Simulation summary

## tantalum nitride (TaN) [P-62m, no. 189], I bound to the Ta vacancy, minimum-energy Ta position, I coordination: 3 N + 1 Ta
RPBE on rescaled r2SCAN geometries results
remark: not checked against measurements; the small cell strains the interstitial, raising its energy; includes the vacancy's move to another kind of site
binding energy of interstitial I to the vacancy (positive if they attract, without zero-point energy): 6.88 eV
binding energy of interstitial I to the vacancy (positive if they attract, with zero-point energy from r2SCAN): 6.90 eV